Computed values

We ran PBEsol on rhombohedral Hf3Si3N8 (R3) (+1.5% biaxial strain in the (0001) plane) (remark: doubtful) and found that its mean electron mass is 0.94 electron masses.
When tetragonal FePtGa2 (P4/mmm) is calculated with SevenNet-0 (machine-learned potential), the shear modulus (Hill average) is 22.70 GPa, the Young's modulus (Hill average) is 63.87 GPa, the elastic constant C11 is 186.1 GPa, the elastic constant C12 is 135.0 GPa, the elastic constant C13 is 107.7 GPa and the elastic constant C33 is 99.89 GPa.
When orthorhombic Ba3Al2Ge2 (Immm) is calculated with r2SCAN, the volume is 32.1 Å³ per atom.
We ran HSE06 on monoclinic RbGdSeS (P2/m) (remark: doubtful) and found that its mean electron mass is 0.51 electron masses.
When tetragonal UAg2Si2 (P4/nmm) is calculated with HSE06 (remark: doubtful: it includes the strain energy of another functional's geometry), the energy of formation is -0.15 eV per atom.
We ran r2SCAN on LiAlHf2O6 (Pmm2) (on the lattice of LiAlTi2O6) and found that its mean electron mass is 0.53 electron masses.
When trigonal MgZn5Se4Te2 (P31m) is calculated with r2SCAN, the computed smallest direct gap is 1.866 eV.
We ran HSE06 on orthorhombic FeWO4Cl (Pmmn) (spins parallel) and found that its largest spin moment on one atom is 4.192 μB.
When trigonal SnSb2O6 (P-31m) is calculated with PBEsol, the volume is 14.3 Å³ per atom.
When rhombohedral LiZnIn2 (R-3m) is calculated with HSE06, the lowest optical phonon at the zone centre (negative if imaginary) is 36.84 cm⁻¹.
We ran r2SCAN on Ti5RuFe4 (P4/mmm) (+2.4% uniaxial strain along [110], other dimensions held) and found that its density of states within about 0.2 eV of the Fermi level is 0.207 states/eV per atom, its energy relative to the unstrained cell is 7.247 meV/atom and its uniaxial stress, positive in tension is 8.059 GPa.
We ran r2SCAN on Pb3SnTe4 (C2/m) (+1% biaxial strain in the (001) plane, other dimensions held) and found that its mean distance to the nearest neighbour is 3.236 Å, its shortest distance from Te to its first shell of neighbours is 3.213 Å and its longest distance from Te to its first shell of neighbours is 3.304 Å.
When ScRhPtSn (I-4m2) is calculated with PET-OMat-S (machine-learned potential), the energy of formation is -0.88 eV per atom.
We ran MACE-MPA-0 (machine-learned potential) on Cd3HgSTe3 (R3m) and found that its lowest optical phonon at the zone centre (negative if imaginary) is -72.05 cm⁻¹.
We ran MS0 on tetragonal FeGe2 (P4/mmm) (spins alternating (100) planes) and found that its net moment is 0.00 μB per atom.
When Hg2BiSbO6 (R-3) is calculated with PET-OMat-S (machine-learned potential), the bulk modulus is 120 GPa.
When a sheet of As2Se3 (+1.2% biaxial strain in its plane) is calculated with rev-vdW-DF2, the electron affinity is 4.79 eV.
We ran HSE06 on tetragonal CoNi2Cu2Al5 (P4mm) and found that its computed band gap is 0.00 eV.
We ran PBEsol+DMFT on Ag3CuRu2 (Amm2) (-0.75% biaxial strain in the (001) plane) and found that its largest lasting moment of a d shell in the paramagnet is 0.852 μB, its largest instantaneous moment of a d shell is 1.732 μB and its mass enhancement of the quasiparticles is 1.793.
We ran PBEsol on monoclinic InB3N4 (Cm) and found that its computed smallest direct gap is 0.250 eV.
We ran SevenNet-l3i5 (machine-learned potential) on tetragonal Cu2CdSe4 (I4_1/a) (remark: doubtful: it relaxed to a cell whose proportions differ from the given one's by over 8%) and found that its shear modulus (Hill average) is 7.20 GPa, its Young's modulus (Hill average) is 20.51 GPa, its elastic constant C11 is 63.62 GPa, its elastic constant C12 is 29.51 GPa, its elastic constant C13 is 31.51 GPa and its elastic constant C33 is 99.73 GPa.
We ran LDA on hexagonal Mn3ZnGe2 (P6/mmm) (remark: doubtful) and found that its lowest optical phonon at the zone centre (negative if imaginary) is -81.21 cm⁻¹.
We ran CHGNet 0.3.0 (machine-learned potential) on rhombohedral MgFe2TaO6 (R3) (remark: not the ground state) and found that its volume is 11.2 Å³ per atom.
We ran revTPSS on monoclinic TiSnPt2S8 (P2/m) (remark: doubtful: it includes the strain energy of another functional's geometry) and found that its energy of formation is -0.56 eV per atom.
When monoclinic ZrTaCoNi3 (Cc) is calculated with PBEsol, the energy of formation is -0.31 eV per atom.
We ran PBEsol on tetragonal Mo2Ag2NiAl3 (P4mm) and found that its bulk modulus is 160 GPa.
We ran PET-OMat-S (machine-learned potential) on orthorhombic MnFePtNi5 (Amm2) (+2% uniaxial strain along [100]) and found that its energy relative to the unstrained cell is 2.241 meV/atom and its uniaxial stress, positive in tension is 3.080 GPa.
When tetragonal Ba2Mg4GaSn3 (P-4m2) is calculated with r²SCAN+rVV10, the density of states within about 0.2 eV of the Fermi level is 0.359 states/eV per atom.
We ran LDA on monoclinic ordered ZnS0.5Se0.25Te0.25 (Pm) (-0.8% biaxial strain in the (001) plane) and found that its hole mass (harmonic mean over directions) is 0.268 m_e.
We ran HSE06 on orthorhombic ordered SrS0.2Se0.8 (Immm) and found that its density is 4.325 g/cm³, its mean distance to the nearest neighbour is 3.094 Å, its lattice constant a is 4.399 Å, its lattice constant b is 6.231 Å, its lattice constant c is 22.02 Å and its mean distance from the Sr site to its 6 nearest neighbours is 3.114 Å.
We ran PBEsol on CsErO2 (R-3m) (on the lattice of CsScO2) and found that its mean distance to the nearest neighbour is 2.391 Å and its mean distance from the Er site to its 6 nearest neighbours is 2.224 Å.
We ran HSE06 on rhombohedral La2Rh3Zn (R-3m) and found that its lowest optical phonon at the zone centre (negative if imaginary) is 66.42 cm⁻¹.